Calculated properties

Crystal & Space group & Theory & Remark & Result \\
\hline
CsRbGeF4Br2 & I-4m2 & hybrid DFT (HSE06) & - & formation energy from the elements -2.33 eV/atom \\
LiTlS2 & P-4m2 & PET-MAD-S 1.6+D3(BJ) (machine-learned potential) & - & atomic volume 23.1 Å3/atom \\
In$_2$ZrH$_6$ & P$\bar{3}$m1, no. 164 & r2SCAN+rVV10 & without LO-TO splitting & highest optical phonon frequency at Γ 1368 1/cm \\
Pt$_3$In$_2$Te$_2$ & R$\bar{3}$m, no. 166 & DFT (r2SCAN) & - & atomic volume 21.5 Å3/atom \\